Simulation summary

1. Kr [Fm-3m], +2% biaxial strain in the (111) plane: PBEsol+D3(BJ)+SOC effective mass of electrons 0.53 m_e; vs lab value: unstrained Kr (solid, Fm-3m): electron mass 0.5 m_e (from Wannier series of methyl iodide impurity, impurity absorption spectra)